{"formula": "NbTiO₄", "sg": "I-4m2, tetragonal", "case": "(100) slab, 3.9 Å film", "xc": "HSEsol", "theoretical E_gap [eV]": 0.00}
{"formula": "Ti₂ZrHfO₈", "sg": "Pmmm, orthorhombic", "xc": "HSE03", "theoretical E_gap [eV]": 3.10}